Computed values

We ran DFT (PBE) on KRbAu2 (space group Fm-3m) (remark: without LO-TO splitting) and found that its ω_max(Γ) is 93 1/cm.
We ran DFT (PBE) on the cadmium arsenide CdAs (space group Fm-3m, no. 225) and found that its ΔEf is 0.12 eV atom⁻¹.